DFT-r2SCAN gives Sn at the Σ5 (310)[001] symmetric tilt grain boundary in fcc Rh (substituting for Rh 1.8 Å from the boundary plane, one solute atom per 0.91 nm²) (remark: this method missed its lab check) an E_seg relative to a substitutional site in bulk Rh (negative if bound) of -0.24 eV.